DFT results

a Si dangling bond (backed by three O) with P in place of the Si near the interface of SiO2 on Si(001) (model 2) (depth in a-SiO2 = 2.6 Å, relative to interface 1) was studied in r2SCAN (remark: one site in one model; not checked against measurements), where its passivation reaction energy (negative if exothermic) exchanging atoms with black P and Si (Fermi level at mid-gap of Si) equals 0.66 eV.
A freestanding (100) thin film (t = 1.28 nm) of orthorhombic NiSi in #62 (atomic layers: 20, termination: Si on Ni (both surfaces), as-cut outer layer spacing: 0.87 Å, adsorbate: O (ordered, top surface), coverage: 5.4 atoms/nm²) was studied in PBEsol on rescaled r2SCAN geometries, where its N(EF) per atom of the conductor equals 0.312 states/(eV atom).
The reaction Si-O + H2O → Si-OH + H-O of one molecule with one Si-O bond in TiSi2O6 (amorphous) (at one 1.64 Å bond picked for a low product, with the attacked Si bonded to 4 O, and the leaving O to 1 Si and 1 Ti at an angle of 140° to the bond, in the product) was studied in r2SCAN+rVV10 (remark: a learned potential made the glass), where its separation between the Si under attack and the departing O equals 3.21 Å, its Si···O separation of the attacked centre and the guest molecule's O equals 1.63 Å, its O–H distance (O from the molecule, H the transferred atom) equals 1.65 Å and its leaving O–transferred H separation equals 0.99 Å.
Within PBE0-D3(BJ)/SMD//B3LYP-D4, Zr-O bond breaking by H3PO4(aq) in ZrO2 modeled as a Zr(OH)3-OZr(OH)3 cluster (plus 2 explicit H2O, etchant conc. 1 M, route beginning with attachment of the incoming group to the metal) (remark: this method missed its lab check; includes the metal's uptake of water; the metal may hold too few waters; forms with a further bridge, which can be much lower, were left out) is found to have a G(INT3) − G(separated reactants) at 25 °C with the bond intact and a new non-water group bound to the metal of -116.2 kJ mol⁻¹, a ΔG‡ of TS4 (Zr–O bond scission) measured from the separated reactants at 25 °C of -73.8 kJ mol⁻¹ and a Gibbs energy ΔG of the post-reactive complex relative to the reactants at infinite separation (25 °C) of -78.7 kJ mol⁻¹.
An In atom (with a share of the trapped electrons; neighbours O at 2.16, 2.20, 2.22 and 2.22 Å; nearest metal In at 2.87 Å; 2.96 Å from the defect) at an O vacancy holding one H (charge -1; as H on metal; the missing O was bonded to 1 In and 2 Ga; nearest metals Ga at 1.8 Å, In at 2.1 Å, Ga at 2.4 Å, In at 3.0 Å and Ga at 3.6 Å) in amorphous In-Ga-O with In:Ga = 1:2 was studied in r2SCAN ΔSCF (remark: not checked against measurements; a learned potential made the glass; it may ionize in a larger cell; metals trap two of the electrons, and in HSE06 such forms are almost never as stable as charge +1; without the cell's charged background, about 0.2 eV higher per unit of positive charge), where its In 3d BE shift vs. mean In BE of the defect-free film equals -0.50 eV.
Within rev-vdW-DF2, the reaction Cu(cod)* → Cu(cyclo[CCH2CH2CHCHCH2CH2CH])* + H* on Al/Cu-terminated θ-CuAl2(101) (cod: 1,5-cyclooctadiene) (remark: this method missed its lab check) is found to have a forward barrier Ea,fwd, referenced to the adsorbed reactant of 1.12 eV.
Si2H6 on chlorine-terminated monoclinic HfO2(-111) with terminal and bridging Cl densities of 2.3 and 6.9 per nm² (molecular adsorption, coverage 0.76 nm⁻²) was studied in r2SCAN+rVV10, where its vacuum level shift ΔE_vac due to adsorption equals -0.03 eV.
Within DD-PBE0 on HSE06 geometries, sulfur on the oxygen site complexed with iron on the gallium site (S_O–Fe_Ga) in beta-Ga2O3 (charge +2, spin 5/2, on the O site with 3 Ga at a mean 1.91 Å and the Ga site with 6 O at a mean 2.00 Å, about C1 symmetry, nucleus: Fe with 5 O at 1.94 to 2.10 Å and 1 S at 2.63 Å, part of the defect and with the most spin) is found to have a spin density integrated over the atom's Voronoi cell of 4.270 electrons.